Task: estimate the phonons alone in PBEsol, with the spins held in order, at 300 K result for Y2Fe3Co (R-3m).
Answer: intrinsic (phonon-limited) resistivity ρ at 300 K 20.93 micro-ohm cm and phonon-limited electron MFP at 300 K 7.1 nm